{"compound": "La₂CoSi", "space_group": "R3m, rhombohedral", "method": "PET-OMat-S (machine-learned potential)", "formation enthalpy [eV atom⁻¹]": -0.49}
{"compound": "Mg₆RhIn₂", "space_group": "P-62m, hexagonal", "method": "GGA-PBEsol", "formation enthalpy [eV atom⁻¹]": -0.22}
{"compound": "CaZnOS", "space_group": "P63mc", "method": "BLYP", "remark": "doubtful: it includes the strain energy of another functional's geometry", "formation enthalpy [eV atom⁻¹]": -2.07}
{"compound": "HgCl2", "space_group": "P3m1", "method": "r2SCAN+rVV10", "formation enthalpy [eV atom⁻¹]": -0.82, "measured": "HgCl2 (HgCl2 type, Pnma): formation enthalpy -55 kcal/mol (298 K)"}
{"compound": "EuAgBi", "space_group": "P63mc", "method": "GGA-PBEsol", "formation enthalpy [eV atom⁻¹]": -0.64}
{"compound": "CsNaI₂", "space_group": "P4/nmm, tetragonal", "method": "r2SCAN+D4", "formation enthalpy [eV atom⁻¹]": -1.75}
{"compound": "LiLa₂AuO₂S₂", "space_group": "P-4m2, tetragonal", "method": "SevenNet-0 (machine-learned potential)", "formation enthalpy [eV atom⁻¹]": -2.18}
{"compound": "InGa₆P₇", "space_group": "Imm2, orthorhombic", "method": "r2SCAN+D3(BJ)-ATM", "formation enthalpy [eV atom⁻¹]": -0.49}
{"compound": "Sc2ZnAl3", "space_group": "Pmm2", "method": "AM05", "remark": "doubtful: it includes the strain energy of another functional's geometry", "formation enthalpy [eV atom⁻¹]": -0.46}
{"compound": "Sc₃Zr₃Ru₃Cu₂Pt", "space_group": "Imm2, orthorhombic", "method": "PET-OMat-S (machine-learned potential)", "formation enthalpy [eV atom⁻¹]": -0.56}
{"compound": "Zr₃Ru", "space_group": "Immm, orthorhombic", "method": "r²SCAN", "formation enthalpy [eV atom⁻¹]": -0.33}
{"compound": "MgZnGa₆", "space_group": "P4/mmm, tetragonal", "method": "BLYP", "remark": "doubtful: it includes the strain energy of another functional's geometry", "formation enthalpy [eV atom⁻¹]": 0.10}
{"compound": "InGa₂S₂Se", "space_group": "Cm, monoclinic", "method": "MACE-MPA-0+D3(BJ) (machine-learned potential)", "formation enthalpy [eV atom⁻¹]": -0.57}
{"compound": "Ga₂SeS", "space_group": "Cm, monoclinic", "method": "r2SCAN+D3(BJ)", "formation enthalpy [eV atom⁻¹]": -0.67}
{"compound": "Ti4Ni4In2SbP", "space_group": "I-4", "method": "HSE06", "formation enthalpy [eV atom⁻¹]": -0.59}
{"compound": "CsLaLuF₇", "space_group": "Amm2, orthorhombic", "method": "GGA-PBEsol", "formation enthalpy [eV atom⁻¹]": -3.83}